First-principles data

Formula; Symmetry; System; Functional; Surface energy [J/m²]
potassium erbium rhodium sulfide K₃Er₂RhS₆; C2/m; (131) slab; r2SCAN meta-GGA; 0.44
ordered Mg₀.₇₅Cd₀.₂₅VF₄; Imm2; (100) slab; r²SCAN+U; 0.69
tungsten nitride W₂N₃; P6₃/mcm; (0001) slab; r2SCAN meta-GGA; 2.62
rhodium arsenide Rh₉As₈; Fm3̄m; (210) slab; r²SCAN+rVV10; 1.16